DFT results

compound  symmetry  method  DOS near E_F (about ±0.2 eV) [states/eV per atom]
Nb3Ru2Al3  Pmm2  PBEsol  0.596